Computed values

HSEsol gives ordered OsSi0.5Ge0.5 [P2_1] (remark: doubtful: it includes the strain energy of another functional's geometry) a mixing energy relative to OsGe and OsSi in the P213 structure of 12.77 meV atom⁻¹.